Task: estimate the DFT (r2SCAN) result for InGaSn2 in P4/mmm.
Answer: plasma frequency 9.74 eV, rms Fermi velocity 14.0 ×10⁵ m/s, resistivity times mean free path 7.64 ×10⁻¹⁶ Ω m², lowest plasma frequency 9.20 eV, highest plasma frequency 10.00 eV and resistivity times mean free path along best axis 7.37 ×10⁻¹⁶ Ω m²

Task: estimate the DFT (r2SCAN) result for MgZr3O in Cmcm.
Answer: plasma frequency 2.91 eV, rms Fermi velocity 3.28 ×10⁵ m/s, resistivity times mean free path 19.8 ×10⁻¹⁶ Ω m², lowest plasma frequency 1.74 eV, highest plasma frequency 3.99 eV and resistivity times mean free path along best axis 11.3 ×10⁻¹⁶ Ω m²

Q: What does DFT (r2SCAN) give for La2RhSn4 in Amm2?
A: The plasma frequency is 3.34 eV, the rms Fermi velocity is 4.68 ×10⁵ m/s, the resistivity times mean free path is 22.0 ×10⁻¹⁶ Ω m², the lowest plasma frequency is 2.10 eV, the highest plasma frequency is 4.00 eV and the resistivity times mean free path along best axis is 15.1 ×10⁻¹⁶ Ω m².

Q: What does DFT (r2SCAN) give for Sc3Au2Al3 in P-62m?
A: The plasma frequency is 4.11 eV, the rms Fermi velocity is 5.13 ×10⁵ m/s, the resistivity times mean free path is 15.4 ×10⁻¹⁶ Ω m², the lowest plasma frequency is 3.04 eV, the highest plasma frequency is 5.67 eV and the resistivity times mean free path along best axis is 8.68 ×10⁻¹⁶ Ω m².

Q: What does DFT (r2SCAN) give for Zr3Co2RhGa3 in P-62m?
A: The plasma frequency is 2.78 eV, the rms Fermi velocity is 2.81 ×10⁵ m/s, the resistivity times mean free path is 18.7 ×10⁻¹⁶ Ω m², the lowest plasma frequency is 2.33 eV, the highest plasma frequency is 3.52 eV and the resistivity times mean free path along best axis is 12.0 ×10⁻¹⁶ Ω m².

Task: estimate the DFT (r2SCAN) result for Ba2Ga4AlGe3 in P-4m2.
Answer: plasma frequency 4.66 eV, rms Fermi velocity 7.58 ×10⁵ m/s, resistivity times mean free path 20.0 ×10⁻¹⁶ Ω m², lowest plasma frequency 1.39 eV, highest plasma frequency 5.62 eV and resistivity times mean free path along best axis 14.2 ×10⁻¹⁶ Ω m²

Task: estimate the DFT (r2SCAN) result for Ho2Ni2Al in Immm.
Answer: plasma frequency 3.94 eV, rms Fermi velocity 4.45 ×10⁵ m/s, resistivity times mean free path 15.0 ×10⁻¹⁶ Ω m², lowest plasma frequency 2.71 eV, highest plasma frequency 5.00 eV and resistivity times mean free path along best axis 10.7 ×10⁻¹⁶ Ω m²

Task: estimate the DFT (r2SCAN) result for MgCu2Zn2 in R-3m.
Answer: plasma frequency 8.47 eV, rms Fermi velocity 13.3 ×10⁵ m/s, resistivity times mean free path 9.23 ×10⁻¹⁶ Ω m², lowest plasma frequency 7.33 eV, highest plasma frequency 8.99 eV and resistivity times mean free path along best axis 8.28 ×10⁻¹⁶ Ω m²

Task: estimate the DFT (r2SCAN) result for Ag2Au6Sn in C2/m.
Answer: plasma frequency 6.34 eV, rms Fermi velocity 11.0 ×10⁵ m/s, resistivity times mean free path 13.9 ×10⁻¹⁶ Ω m², lowest plasma frequency 5.75 eV, highest plasma frequency 6.72 eV and resistivity times mean free path along best axis 12.6 ×10⁻¹⁶ Ω m²

Q: What does DFT (r2SCAN) give for Pd3S8 in R-3?
A: The plasma frequency is 3.60 eV, the rms Fermi velocity is 4.92 ×10⁵ m/s, the resistivity times mean free path is 19.4 ×10⁻¹⁶ Ω m², the lowest plasma frequency is 3.58 eV, the highest plasma frequency is 3.61 eV and the resistivity times mean free path along best axis is 19.2 ×10⁻¹⁶ Ω m².

Q: What does DFT (r2SCAN) give for ScFe6Ge6 in P6/mmm?
A: The plasma frequency is 2.27 eV, the rms Fermi velocity is 2.53 ×10⁵ m/s, the resistivity times mean free path is 25.8 ×10⁻¹⁶ Ω m², the lowest plasma frequency is 2.16 eV, the highest plasma frequency is 2.47 eV and the resistivity times mean free path along best axis is 23.6 ×10⁻¹⁶ Ω m².

Q: What does DFT (r2SCAN) give for Ba2Ni2Ge2N in C2/m?
A: The plasma frequency is 3.19 eV, the rms Fermi velocity is 4.63 ×10⁵ m/s, the resistivity times mean free path is 23.5 ×10⁻¹⁶ Ω m², the lowest plasma frequency is 1.65 eV, the highest plasma frequency is 4.05 eV and the resistivity times mean free path along best axis is 15.2 ×10⁻¹⁶ Ω m².

Task: estimate the DFT (r2SCAN) result for ZrVSi in P4/nmm.
Answer: plasma frequency 3.35 eV, rms Fermi velocity 4.01 ×10⁵ m/s, resistivity times mean free path 18.7 ×10⁻¹⁶ Ω m², lowest plasma frequency 2.30 eV, highest plasma frequency 3.77 eV and resistivity times mean free path along best axis 15.0 ×10⁻¹⁶ Ω m²

Task: estimate the DFT (r2SCAN) result for CaNi4C in P6/mmm.
Answer: plasma frequency 2.38 eV, rms Fermi velocity 2.10 ×10⁵ m/s, resistivity times mean free path 21.7 ×10⁻¹⁶ Ω m², lowest plasma frequency 2.16 eV, highest plasma frequency 2.77 eV and resistivity times mean free path along best axis 14.9 ×10⁻¹⁶ Ω m²

Task: estimate the DFT (r2SCAN) result for Zr2CuSi2 in C2/m.
Answer: plasma frequency 3.17 eV, rms Fermi velocity 3.80 ×10⁵ m/s, resistivity times mean free path 20.2 ×10⁻¹⁶ Ω m², lowest plasma frequency 2.78 eV, highest plasma frequency 3.66 eV and resistivity times mean free path along best axis 16.2 ×10⁻¹⁶ Ω m²

Task: estimate the DFT (r2SCAN) result for NiB in P212121.
Answer: plasma frequency 3.41 eV, rms Fermi velocity 2.94 ×10⁵ m/s, resistivity times mean free path 13.1 ×10⁻¹⁶ Ω m², lowest plasma frequency 2.99 eV, highest plasma frequency 3.70 eV and resistivity times mean free path along best axis 10.4 ×10⁻¹⁶ Ω m²